compound  method  remark  result
R-3m Sr3P2O8(01-12) on Ibam Ba2ZnSb2(011)  r2SCAN+rVV10 with HSE06 band edges  -  valence offset (film less substrate) -4.75 eV; conduction offset (film less substrate) 2.17 eV
1L-PtTeSe/1L-HfSeS  r2SCAN+rVV10 with HSE06 band edges  this method failed a lab check: barrier for holes  hole barrier from the lower sheet into the upper -0.472 eV
PbS (100) on NbBO$_4$ (110)  r2SCAN+rVV10 with HSE06 band edges  -  valence offset (film less substrate) 4.05 eV; conduction offset (film less substrate) 0.194 eV
HfN (100)/Mg$_2$NF (001) junction  r2SCAN+rVV10  this method failed a lab check: work of separation  work of separation 0.858 J/m²